Calculated properties

Crystal & Symmetry & Method & Volume-normalised absorption cross-section of a small spherical particle in water over 400–700 nm [μm²/μm³] & Volume-normalised absorption cross-section of a small spherical particle in water over 700–1350 nm [μm²/μm³] \\
\hline
GaPt$_{2}$Sc$_{2}$ & C2/c, monoclinic & r²SCAN & 18 & 5.3 \\
CaFe2Al9 & P6/mmm & r²SCAN & 9.0 & 3.5 \\
Ga$_{2}$LaRu$_{2}$Y & P-3m1, trigonal & r²SCAN & 15 & 4.0 \\
Cu$_{2}$Ge & P4/nmm, tetragonal & r²SCAN & 19 & 2.1 \\
NbVW$_{2}$ & Immm, orthorhombic & r²SCAN & 12 & 4.3 \\
Li3N-type sodium nitride & - & r²SCAN & 17 & 7.0 \\
CuRbScSe$_{3}$ & P2$_{1}$/m, monoclinic & r²SCAN+rVV10 & 9.1 & 13 \\
Ba$_{2}$HfS$_{6}$Sc & Fm-3m, cubic & r²SCAN+rVV10 & 5.2 & 1.5 \\